First-principles data

intermetallic BaMg2AgZn (space group I4mm)
functional: optPBE-vdW
atomic volume: 26.8 Å³ per atom

intermetallic MgLuCu2 (space group Fm-3m)
functional: HISS
elastic modulus C44: 24.55 GPa
VRH Poisson's ratio: 0.350
longitudinal wave velocity of the polycrystalline aggregate: 3.689 km s⁻¹
shear sound speed (polycrystalline): 1.772 km s⁻¹
elastic-constant Debye temperature TD: 226.5 K

Sr3AsBr3 (space group Pm-3m)
functional: HSE06
remark: without LO-TO splitting
highest phonon wavenumber at q = 0 (without LO–TO splitting): 147 cm^-1

intermetallic Ni7Cu (space group Fm-3m), lattice fixed to that of Ni7Ag
functional: r²SCAN
density of states within about 0.2 eV of the Fermi energy: 1.173 states/eV per atom
near-EF spin polarization: -77.22 %
largest local magnetic moment (spin contribution): 0.834 μB